Computed values

We ran r2SCAN on an O atom (bonded to 3 In and 1 Zn; 2.71 Å from the defect) at an O vacancy holding one H (charge +1; as H on metal; the missing O was bonded to 2 In and 1 Zn; nearest metals In at 1.7 Å, In at 2.4 Å, Ga at 3.1 Å, Zn at 3.3 Å and In at 3.6 Å) in amorphous InGaZnO4 of low density (4.75 g/cm³) (remark: such values missed their lab check; a learned potential made the glass) and found that its ¹⁷O quadrupolar coupling constant C_Q is -2.11 MHz and its EFG tensor asymmetry is 0.60.